r2SCAN+rVV10 run on bare Cu(111) surface, reaction [C6H6N]* + Hf(MeCp)2Me2 → Me* + [C6H6N]Hf(MeCp)2Me (Hf(MeCp)2Me2 = dimethylbis(methylcyclopentadienyl)hafnium) at a full inhibitor layer of aniline (bound by aniline → C6H6N* + ½ H2; 5.4 per nm²), 1.48 nm² cell (remark: a surface atom is drawn up, over an unknown barrier; an inhibitor lifts off the surface, over an unknown barrier; an unconfirmed saddle) finished: reacting Hf···N separation at the transition state = 3.19 angstrom, reacting Hf···C separation at the transition state = 3.25 angstrom, reacting C···Cu separation at the transition state = 1.89 angstrom, reacting N···Cu separation at the transition state = 1.83 angstrom
r2SCAN+rVV10 run on amorphous HfO2 with 6.7 OH per nm², reaction O-H* + Hf(MeCp)2Me2 → O-Hf(MeCp)2Me* + CH4 (Hf(MeCp)2Me2 = dimethylbis(methylcyclopentadienyl)hafnium) at a full inhibitor layer of acetylacetone (enol) (bound by Hacac + OH* → C5H7O2* + H2O; 3.3 per nm²), less one molecule per cell,, 1.19 nm² cell (remark: a surface atom is drawn up, over an unknown barrier; an unconfirmed saddle; one patch of a glass that a learned potential made) finished: partial charge of the reacting O atom at the transition state from Bader analysis = -1.29 e, partial charge of the reacting H atom at the transition state from Bader analysis = 0.46 e, partial charge of the reacting Hf atom at the transition state from Bader analysis = 2.23 e, partial charge of the reacting C atom at the transition state from Bader analysis = -0.45 e
transition-state theory on rev-vdW-DF2//r2SCAN+rVV10 run on clean distorted cubic-phase TaN(100), reaction MoO2Cl2 → MoO2Cl* + Cl* at a full inhibitor layer of bis(dimethylamino)dimethylsilane (bound by SiMe2(NMe2)2 → SiC4H12N* + C2H6N*; 1.3 per nm²), less one molecule per cell,, 1.54 nm² cell, gas at 10 Pa (remark: not checked against measurements; its electronic state is in doubt; the ideal slab's distortion is peculiar to this cell; with estimated vibrations) finished: Arrhenius activation energy of the reaction from the adsorbed state at 400 °C = 0.72 eV, decadic logarithm of the rate coefficient in s⁻¹ for reaction out of the adsorbed state at 400 °C = 7.8, log10 of the reaction probability per impingement at T = 400 °C = 0.0
transition-state theory on rev-vdW-DF2//r2SCAN+rVV10 run on bare TiN(100), reaction [C4H7O2]* + MoO2Cl2 → Cl* + [C4H7O2]MoO2Cl* at a full inhibitor layer of butanoic acid (bound by nPrCOOH → C4H7O2* + ½ H2; 5.6 per nm²), 1.78 nm² cell, gas at 10 Pa (remark: not checked against measurements; from a constrained structure, not a true saddle; in the adsorbed product the ligand only bridges to the surface; the adsorbed precursor is ionized, so this holds only at about one per cell; the constraint may raise the top; the product can fall back, so it assumes a further step that takes 1 s; with estimated vibrations) finished: log10(net TOF / s⁻¹) at 250 °C, without competing reactions = -22.5, log10(net TOF / s⁻¹) at 400 °C, without competing reactions = -20.9, log10(net TOF / s⁻¹) at 550 °C, without competing reactions = -19.9
optB88-vdW//r2SCAN+rVV10 run on bare W(110) surface, reaction Mo(NtBu)2(NMe2)2 → Mo(NtBu)(NMe2)2* + NtBu* (Mo(NtBu)2(NMe2)2 = bis(tert-butylimido)bis(dimethylamido)molybdenum) at a full inhibitor layer of aniline (bound by aniline → C6H6N* + ½ H2; 2.7 per nm²), less one molecule per cell,, 1.48 nm² cell (remark: not checked against measurements) finished: reaction energy before product desorption, relative to the separated reactants = -1.57 eV
transition-state theory on rev-vdW-DF2//r2SCAN+rVV10 run on bare Ru(0001) surface, bis(ethylcyclopentadienyl)ruthenium adsorbed on a full inhibitor layer of FC6H4NH2 (bound by FC6H4NH2 → C6H5NF* + ½ H2; 2.5 per nm²), 1.57 nm² cell (remark: not checked against measurements; with estimated vibrations) finished: E_a(molecular desorption, 250 °C) in the Arrhenius rate law = 0.64 eV, log10 k_des (k_des in s⁻¹) for desorption of the intact molecule at 150 °C = 10.6, log10 k_des (k_des in s⁻¹) for desorption of the intact molecule at 250 °C = 12.1, log10 k_des (k_des in s⁻¹) for desorption of the intact molecule at 350 °C = 13.1
r2SCAN+rVV10 run on 0.50 ML O/Mo(110) in the (2×1) phase (3-fold hollow sites), MoCl5 adsorbed on a full inhibitor layer of butanethiol (bound by BuSH → C4H9S* + ½ H2; 5.0 per nm²), 1.82 nm² cell (remark: not checked against measurements; the adsorbed precursor is ionized, so this holds only at about one per cell) finished: adsorption energy for molecular (undissociated) adsorption, negative if favorable = -1.64 eV
rev-vdW-DF2//r2SCAN+rVV10 run on bare Rh(111) surface, reaction Ru(EtCp)2 → C14H17Ru* + H* (by C-H scission; Ru(EtCp)2 = bis(ethylcyclopentadienyl)ruthenium), 0.99 nm² cell (remark: not checked against measurements; its electronic state is in doubt; r2SCAN+rVV10's magnetism here may be an artefact) finished: ΔE_rxn (separated reactants → adsorbed products, surface annealed) = -2.54 eV
transition-state theory on rev-vdW-DF2//r2SCAN+rVV10 run on methylated amorphous SiO2 (a model of SiOCH), with 2.8 Si-CH3 and 1.4 OH per nm², bis(N,N'-diisopropylacetamidinato)cobalt adsorbed on a full inhibitor layer of (dimethylamino)trimethylsilane (bound by SiMe3(NMe2) + H* → SiC3H9* + C2H7N; 0.7 per nm²), 1.45 nm² cell, gas at 10 Pa (remark: not checked against measurements; one patch of a glass that a learned potential made; the slab may have a lower form; with estimated vibrations) finished: log10 of the fractional coverage of physisorbed or chemisorbed intact molecules in equilibrium with the gas at 250 °C, not counting reactions = -9.8
transition-state theory on r2SCAN+rVV10 run on Si(100)-(2×1), with one H on each dimer atom, H2O adsorbed on a full inhibitor layer of butylphosphonic acid (bound by BuPO3H2 + H* → PC4H10O3* + H2; 5.1 per nm²), 1.18 nm² cell (remark: this method missed its lab check on layers' densities and losses) finished: E_a(molecular desorption, 250 °C) in the Arrhenius rate law = 0.35 eV, log10 of the prefactor of molecular desorption in s⁻¹ at 250 °C = 16.2, log10 k_des (k_des in s⁻¹) for desorption of the intact molecule at 150 °C = 12.0, log10 k_des (k_des in s⁻¹) for desorption of the intact molecule at 250 °C = 12.9
rev-vdW-DF2//r2SCAN+rVV10 run on amorphous WO3 with 4.1 OH per nm² (a model of tungsten's native oxide), reaction MoO2(acac)2 → MoO2(acac)* + acac* (MoO2(acac)2 = bis(acetylacetonato)dioxomolybdenum), 1.46 nm² cell (remark: r2SCAN+rVV10 missed its lab check on barriers; a higher saddle may lie on the way; an approximate top, which may be no true saddle; one patch of a glass that a learned potential made) finished: barrier height measured from the adsorbed state = 0.89 eV, E_TS − E(separated reactants) = -0.42 eV
transition-state theory on rev-vdW-DF2//r2SCAN+rVV10 (no better than guessing on published processes) run on Si(100)-(2×1), with one Cl on each dimer atom versus amorphous SiO2 with 4.1 OH per nm², initial uptake of bis(cyclopentadienyl)ruthenium with no inhibitor, precursor at 10 Pa (remark: this method missed its lab check on sticking probabilities; first steps on ideal surfaces, not a film's selectivity; one patch of a glass that a learned potential made; the limits are for a further step that takes 1 s or no time; the slab has a lower form; this approach missed its lab check on selectivity; uptake on Cl-terminated Si may be too high) finished: lower limit of the log10 uptake rate ratio (Cl-terminated Si/SiO2) at 150 °C = -32.7, lower limit of the log10 uptake rate ratio (Cl-terminated Si/SiO2) at 250 °C = -27.5, lower limit of the log10 uptake rate ratio (Cl-terminated Si/SiO2) at 350 °C = -24.2, upper bound on log10 of the ratio of the uptake rate on Cl-terminated Si to that on SiO2 at 150 °C = -24.3, upper bound on log10 of the ratio of the uptake rate on Cl-terminated Si to that on SiO2 at 250 °C = -20.7, upper bound on log10 of the ratio of the uptake rate on Cl-terminated Si to that on SiO2 at 350 °C = -18.2
transition-state theory on rev-vdW-DF2//r2SCAN+rVV10 run on H/Si0.5Ge0.5(100)-(2×1) (two H per dimer, one on each atom), tricarbonyl(2,3-dimethylbutadiene)ruthenium adsorbed, 1.22 nm² cell, gas at 10 Pa (remark: not checked against measurements; one random arrangement of the alloy) finished: log10 of the fractional coverage of physisorbed or chemisorbed intact molecules in equilibrium with the gas at 250 °C, not counting reactions = -9.9
r2SCAN+rVV10 run on NiSi(010) without adsorbates, in the Pnma convention that takes b as the shortest axis, reaction Ru(EtCp)2 → Ru(EtCp)* + EtCp* (Ru(EtCp)2 = bis(ethylcyclopentadienyl)ruthenium), 1.13 nm² cell (remark: this method missed its lab check on barriers; a higher saddle may lie on the way; crowded by its periodic images; the slab has a lower form) finished: E_TS − E(separated reactants) = -1.88 eV
transition-state theory on optB88-vdW//r2SCAN+rVV10 run on bare Co(0001) surface, reaction HfCl4 → HfCl3* + Cl* at a full inhibitor layer of 3-hexyne (bound by hexyne → C6H9* + ½ H2; 3.4 per nm²), less one molecule per cell,, 1.47 nm² cell, gas at 10 Pa (remark: not checked against measurements; from a constrained structure, not a true saddle; the top may be a constrained point on the way into the layer; with estimated vibrations) finished: Arrhenius activation energy of the reaction from the adsorbed state at 250 °C = 0.18 eV, decadic logarithm of the rate coefficient in s⁻¹ for reaction out of the adsorbed state at 250 °C = 10.7, log10 k_r (reverse reaction, k_r in s⁻¹) at 250 °C = 11.1
transition-state theory on rev-vdW-DF2//r2SCAN+rVV10 run on amorphous MoO3 with 4.1 × 10¹⁴ OH/cm² (model of Mo native oxide), reaction [C4H10O3P]* + Ru(tmm)(CO)3 → [C4H10O3P]Ru(tmm)(CO)2* + CO (Ru(tmm)(CO)3 = tricarbonyl(trimethylenemethane)ruthenium) at a full inhibitor layer of butylphosphonic acid (bound by BuPO3H2 + OH* → PC4H10O3* + H2O; 3.4 per nm²), 1.46 nm² cell, gas at 10 Pa (remark: not checked against measurements; an unconfirmed saddle; one patch of a glass that a learned potential made; with estimated vibrations) finished: Arrhenius activation energy of the reaction from the adsorbed state at 250 °C = 1.89 eV, decadic logarithm of the rate coefficient in s⁻¹ for reaction out of the adsorbed state at 250 °C = -4.2, log10 k_r (reverse reaction, k_r in s⁻¹) at 250 °C = 9.1, log10 of the reaction probability per impingement at T = 250 °C = -18.1
optB88-vdW//r2SCAN+rVV10 run on amorphous Al2O3 with 7.2 OH per nm², carrying the product of Ru(chd)(CO)3 → Ru(chd)(CO)2* + CO, reaction Ru(chd)(CO)2* + H2 → Ru(chd)(CO)(H2)* + CO, 1.11 nm² cell (remark: not checked against measurements; one patch of a glass that a learned potential made; the ligand could probably leave far faster unaided; the slab has a lower form) finished: barrier height measured from the adsorbed state = 1.82 eV, E_TS − E(separated reactants) = 1.69 eV
rev-vdW-DF2//r2SCAN+rVV10 run on amorphous Si3N4 with 4.3 NH2 and 4.3 NH per 100 Å² of surface, reaction C4H7O2* + H2O → nPrCOOH + OH* at a full inhibitor layer of butanoic acid (bound by nPrCOOH + NH2* → C4H7O2* + NH3; 4.3 per nm²), 1.16 nm² cell (remark: r2SCAN+rVV10 missed its lab check on layers' densities and losses; its edge-sharing tetrahedra may be unusually reactive; one patch of a glass that a learned potential made; the slab has a lower form) finished: reaction energy before product desorption, relative to the separated reactants = -0.44 eV, reaction energy between isolated reactants and isolated products = 0.09 eV, product desorption energy = 0.53 eV
optB88-vdW//r2SCAN+rVV10 run on disordered RuO2 layer on Ru(0001), with 3.8 OH per nm² (a model of ruthenium's native oxide), reaction AlMe3 → AlMe2* + Me* (AlMe3 = trimethylaluminium), 1.57 nm² cell (remark: not checked against measurements; its electronic state is in doubt; one patch of a glass that a learned potential made) finished: reaction energy before product desorption, relative to the separated reactants = -2.31 eV
transition-state theory on r2SCAN+rVV10 run on (0001) surface of wurtzite CoO bearing 5.7 bridging OH groups per square nanometre, representing cobalt native oxide, reaction O-H* + Ru(tmm)(CO)3 → O-Ru(CO)3(tmm·H)* (Ru(tmm)(CO)3 = tricarbonyl(trimethylenemethane)ruthenium) at a full inhibitor layer of 3-hexyne (bound by hexyne + H* → C6H11*; 2.8 per nm²), 1.40 nm² cell, gas at 10 Pa (remark: not checked against measurements; from a constrained structure, not a true saddle; the final products' energy is unknown; with estimated vibrations) finished: log10(net TOF / s⁻¹) at 150 °C, without competing reactions = -37.0, log10(net TOF / s⁻¹) at 250 °C, without competing reactions = -30.1, log10(net TOF / s⁻¹) at 350 °C, without competing reactions = -25.4